First-principles data

compound  symmetry  system  functional  average volume per atom [Å³/atom]
cubic perovskite CaVO$_{3}$  -  -  CHGNet 0.3.0 (machine-learned potential)  11
Ti$_{3}$NbCo$_{8}$  No. 160  -  DFT (PBEsol)  12
In$_{3}$AlB$_{2}$N$_{6}$  No. 8  -  DFT (PBEsol)  11
ordered Ga$_{0.5}$Al$_{0.5}$N  No. 160  -  DFT (PBEsol)  11
InCuH$_{2}$O$_{2}$  No. 5  pressure: 12 GPa  PET-OMat-S (machine-learned potential)  10
TaNbTiN$_{3}$  No. 187  -1% uniaxial strain parallel to [11$\bar{2}$0]  DFT (PBE)  10
Zn2Al2O5  P63/mmc  at 8 GPa  DFT (PBEsol)  10
Mo$_{2}$CoNi  No. 47  -  PET-OMat-S (machine-learned potential)  13
Sc3InGaN5  I4mm  -  SevenNet-0 (machine-learned potential)  11
HfTiSi4  F222  at 2.5 GPa  vdW-DF2  16
GeTiO4  Cmmm  -  DFT (PBE)  10
ordered Sn$_{0.125}$Ge$_{0.25}$Si$_{0.625}$  No. 156  (0001) plane strained biaxially by -1.6%  DFT (r2SCAN)  22
Ga$_{2}$Al$_{2}$B$_{3}$As$_{7}$  No. 119  -  PET-MAD-S 1.6 (machine-learned potential)  19
InNaO  P4/mmm  +2.4% biaxial strain in the (001) plane  DFT (PBEsol)  17
ordered Hf$_{0.5}$Ti$_{0.5}$Si  No. 11  -  DFT (r2SCAN)  16
Mg2ZnO3  P-3m1  +2% uniaxial strain along [0001]  DFT (PBE)  10